Ga2Al4SbPAs4 [C222, no. 21] / DFT (r2SCAN) / mean electron mass: 0.15 m_e
Zr4NiPd3Sn4 [P-43m] / DFT-PBE / mean electron mass: 0.50 m_e